Calculated properties

Q: What does PBEsol ΔSCF on HSE06 geometries give for a Si atom (bonded to 4 O at 1.59 to 1.82 Å; 2.9 Å from the defect's centre; 6.1 Å into the amorphous SiO2 from the other interface) at an O vacancy (charge +2; 4.6 Å into the amorphous SiO2 from the interface) in a stack of orthorhombic Hf0.5Zr0.5O2(100) film on an amorphous SiO2 substrate (remark: atoms' shifts narrowly missed their lab check; one small model of the interface; the alloy is an ordered stand-in; atoms move off their sites; the frozen core made Si's shifts 12% too large in test molecules)?
A: The final-state (screening) part of the Si 2p shift (relative to the same atom without the defect) is -0.13 eV.